Crystal & Space group & System & Method & Remark & Electron affinity χ [eV] & experimental value \\
\hline
HgSb2(110) slab & I41/amd, No. 141 & 4.1 Å thick film & r2SCAN & - & 3.54 & - \\
HgMgI2 & - & (11-20) film, thickness ≈ 8 Å, indices referred to the ordered cell & HISS & - & 2.92 & - \\
Sb6Se2Te7 & Cm, No. 8 & sheet, layer count 1 & LDA & doubtful & 4.34 & - \\
ZnSe(11-20) slab & R3m, No. 160 & 4.0 Å thick film & optB88-vdW & - & 3.01 & ZnSe (cubic, F-43m): electron affinity 4.09 eV \\
AuRbC2(110) slab & P4/mmm, No. 123 & 12.6 Å thick film & HSE12+SOC & - & 2.41 & - \\
CdK2Cl4(100) slab & C2/m, No. 12 & 11.5 Å thick film & HSE06 & - & 2.01 & - \\
GaBiO3(11-20) slab & R-3, No. 148 & 10.3 Å thick film & PBEsol & - & 3.42 & - \\
CuNaC2(110) slab & P4/mmm, No. 123 & 15.8 Å thick film & HISS & - & 3.63 & - \\
CsAgSe4 & P212121 & (010) surface, 8.9 Å film & PBEsol & doubtful: the cell's symmetry or starting geometry may have kept it from a lower structure & 3.80 & - \\
wolframite-type MoMgO4(010) slab & - & 17.1 Å thick film & mBEEF & - & 4.23 & - \\
AlCoCl6 & - & Rh at the Co position (Rh_Co) in a sheet, 1-in-4 replacement & LDA & - & 5.58 & - \\
AgNa4Cl5(11-20) slab & R-3m, No. 166 & 4.0 Å thick film & HSE12 & - & 1.99 & - \\
Cd2SeTe(010) slab & Pmc21, No. 26 & 7.7 Å thick film & BLYP & - & 4.02 & - \\
Pd2GeO6 & - & N at the O position (N_O) (next to 2 Ge and 1 Pd) in a sheet, 1-in-30 replacement & PBEsol & doubtful & 6.82 & - \\
InBN2(110) slab & I-42d, No. 122 & 9.5 Å thick film & MGGAC & - & 3.80 & - \\
Ca2NH(110) slab & Fd-3m, No. 227 & 8.8 Å thick film & WC & - & 1.36 & - \\